[r2SCAN] tetragonal Fe₃Si₂W [P4/mmm, no. 123]: unit cell dimension a = 2.717 Å, c-axis length = 8.976 Å, density ρ = 10.21 g/cm3, average distance from each atom to its closest neighbor = 2.382 Å, mean W–neighbor distance (12 nearest neighbors) = 2.656 Å
[r2SCAN] hexagonal IrLaZn [P6̄m2, no. 187]: unit cell dimension a = 4.335 Å, c-axis length = 4.049 Å, density ρ = 9.992 g/cm3, average distance from each atom to its closest neighbor = 2.741 Å